Bi2OS2(001) (space group P4/nmm) by r2SCAN+D4 → surface energy 0.27 J/m2
YGe2 (space group Cmmm) by r2SCAN → volume 21.5 Å³/atom
Cu4Zn3Ga2 (space group P4/mmm) by r2SCAN+rVV10 → energy of formation -0.10 eV/atom
Ca3La2Ag3CrF18 (space group P1) by r2SCAN → energy of formation -3.41 eV/atom
C6O2F4 (space group P21/c) by r2SCAN+rVV10 → density 2.17 g/cm³, energy above competing phases 407 meV/atom, cohesive energy 5.41 eV/atom
LaMg2Ni(100) (space group Cmcm), without spin polarization by r2SCAN → surface energy 0.98 J/m2
Ta3Cu2(110) (space group I4/mmm) by r2SCAN+rVV10 → work function 4.87 eV
Ca7CrZr4O16 (space group Cm) by r2SCAN → energy of formation -3.38 eV/atom
Ba6Ca2Ru3TaO18 (space group P3m1) by r2SCAN → volume 14.9 Å³/atom
chalcopyrite BeSiAs2 (space group I-42d) by r2SCANh → volume 18.8 Å³/atom
Fe64SnSi63 (space group Pm-3m) by r2SCAN → density 6.95 g/cm³, energy above competing phases 30 meV/atom, cohesive energy 4.90 eV/atom, states at Fermi level 0.14 per eV per atom
Ca2BiCrO6 (space group P21/c) by r2SCAN+rVV10 → energy of formation -2.38 eV/atom
Sc2Mg2Cu (space group I4/mmm) by r2SCAN → volume 20.7 Å³/atom
BeZnGe2As4 (space group I-4) by r2SCAN → density 5.09 g/cm³, energy above competing phases 9 meV/atom, cohesive energy 3.28 eV/atom
Ca2Al2O5 (space group Ima2) by a fit to the RPA's screening (on r2SCAN's bands) → inverse range of the screening 1.44 Å⁻¹
Na2CN2 (sodium cyanamide) (space group C2/m) by r2SCAN+rVV10 → hole mass in the lightest direction 2.70 mₑ, hole mass in the heaviest direction 5.00 mₑ, distance from the holes' edge to the other spin's 0.00 eV, holes' distance to the next band at their edge 0.21 eV
La4Mg3In (space group Fmm2), no spin by r2SCAN → energy of formation -0.27 eV/atom
NdBrF2 (space group P21/m) by r2SCAN+rVV10 (remark: 4f moments left out) → net moment 0.00 μB/atom
LaTaN3 (space group P21/c), neutral N monovacancy (V(N)) by r2SCAN → change of the net moment by a vacancy 0.00 μB
KAc5Se8 (space group I-4) by r2SCAN+rVV10 → density 7.25 g/cm³, energy above competing phases -28 meV/atom, cohesive energy 5.30 eV/atom
HfSi2O6 (space group C2/c) by r2SCAN → density 4.82 g/cm³, energy above competing phases 53 meV/atom, cohesive energy 6.89 eV/atom
L12-ordered Pt3Cu by r2SCAN → shear modulus 77 GPa, Young's modulus 209 GPa
Ba2PtO3 (space group Immm) by r2SCAN → density 8.12 g/cm³, energy above competing phases -14 meV/atom, cohesive energy 5.23 eV/atom
ordered Mg0.25Hg0.75Se (space group P-43m), Au in an interstitial position (Au(i)) by the study of a defect (r2SCAN+rVV10, against HSE06's band edges) → defect's formation energy in mid-gap, under the growth that favours it 0.27 eV, interstitial's formation energy in mid-gap, from its element 0.27 eV